At the HSE level, AgNi7 [Fm-3m] (remark: doubtful) shows a formation energy from the elements of 0.01 eV/atom.
At the LAK level, N2SeTi2 [P-3m1] (remark: doubtful: it includes the strain energy of another functional's geometry) shows a formation energy from the elements of -1.40 eV/atom.